Computed values

InGaPAs (space group Pmm2), +1.6% biaxial strain in the (001) plane, other dimensions held / mBEEF / theoretical electronic band gap 0.57 eV
monoclinic perfluoromethane (space group C2/c, #15), under 4 GPa / LDA / theoretical electronic band gap 10.10 eV
rhombohedral RbKCl$_2$F$_{12}$ (space group R-3, #148), +2% biaxial strain parallel to (11-20) / GGA-PBEsol / theoretical electronic band gap 3.31 eV
triclinic C$_{12}$H$_{16}$NiO$_2$Te$_8$ (space group P-1, #2) / HSE06+D3(BJ) / theoretical electronic band gap 0.00 eV
Cd2Zn4S5Te (space group P3) / GW (G₀W₀@HSE06) / theoretical electronic band gap 3.07 eV
monoclinic Ca$_3$Mg$_2$Ge$_4$ (space group C2/m, #12) / GGA-PBEsol / theoretical electronic band gap 0.00 eV
inverse Heusler Mn2CoAl (space group F-43m), +1.8% shear strain between [110] and [001] / HSEsol (remark: doubtful) / theoretical electronic band gap 0.00 eV
monoclinic Cd$_3$AsCl$_3$ (space group Pm, #6) / HSE06 / theoretical electronic band gap 1.55 eV
monoclinic C$_2$As$_2$F$_{12}$N$_2$Te$_4$ (space group P2$_1$/c, #14), under 2 GPa / HISS / theoretical electronic band gap 2.08 eV
rhombohedral Ge$_4$SF$_6$ (space group R3, #146) / HSE06 / theoretical electronic band gap 3.95 eV
hexagonal CsEuTe$_2$ (space group P6$_3$/mmc, #194), -1.2% uniaxial strain parallel to [0001] / PBEsol+SOC / theoretical electronic band gap 0.00 eV
MnTiF6 (space group P-1) / GW (G₀W₀@r²SCAN) / theoretical electronic band gap 4.72 eV